AgSb₂Se₃Cl (space group P2₁/m)
functional: r2SCAN+rVV10
frequency of the softest optical mode at the Brillouin-zone center: 34 cm^-1
highest Γ-point phonon frequency including LO–TO splitting: 210 cm^-1

PtSbAs (space group P2₁3)
functional: HSE06+D3
net magnetization: 0.00 Bohr magnetons per atom

ordered PtIn₀.₅Al₀.₅ (space group I4/mcm), wavelength: 633, thickness: 10
functional: DFT-PBE
lowest plasma energy E_p over electric-field directions: 6.20 eV
reflectance at 633 nm: 57 %
localised surface plasmon Q factor (−ε_1/ε_2) for 633 nm light: 0.30
L*: 81
colour coordinate a*: -2
CIE b*: 3

Na₂Mg₂Br₃Cl₃ (space group R3), compare: mixture
functional: RPBE against the same mixture
RPBE energy relative to the mixture of competing phases: 69 meV atom⁻¹

CeCl₂F₆ (space group Cm)
functional: DFT (r2SCAN)
V/N: 17.1 Å³/atom

Ca₈NiGe (space group Fm3̄m)
functional: a learned potential, which relaxed it where DFT didn't
MLFF-relaxed volume: 37.20 Å³/atom
formation energy E_f from a purely MLIP-based relaxation: -0.097 eV/atom
E_hull (ML potential only, no DFT relaxation): 122 meV atom⁻¹

B19 MoRh (space group Pmma)
functional: time-dependent r2SCAN
position of the main maximum of −Im(1/ε) in TD-DFT: 27.5 eV

DyTi₂O₅ (space group Pbam)
functional: DFT (r2SCAN)
theoretical density: 6.09 g/cc
decomposition energy (negative if stable): 27 meV atom⁻¹

Pb₃Ti₂Br₄ (space group P3̄m1)
functional: DFT (r2SCAN)
energy width ΔE of the transparent range above the lowest plasmon resonance: 0.00 eV
hyperbolic window width ΔE: 0.26 eV
metric chroma (C*): 2
L*: 81
colour coordinate a*: 1
CIE b*: -2

maricite-type AgMgVO₄
functional: r2SCAN+rVV10
V/N: 11.8 Å³/atom

LaSnI₅ (space group Cmcm)
functional: r2SCAN+rVV10
average electron effective mass: 0.33 m0

Ir₂ZnGe₃ (space group Pn3̄m)
functional: DFT (r2SCAN)
net magnetization: 0.00 Bohr magnetons per atom